## Ac$_{2}$Ba$_{2}$Te$_{5}$ [Cmce]
r2SCAN+rVV10 results
cell volume per atom: 38.4 Å^3/atom

## V$_{3}$Sb$_{4}$ [C2/m]
r²SCAN results
cell volume per atom: 21.3 Å^3/atom